First-principles data

* tetragonal Hg₂Cd₂ZnSe₅ [I-4m2]: HSE06 + SOC ni(600 K) 1.3e+16 per cm³, ni(900 K) 2.5e+17 per cm³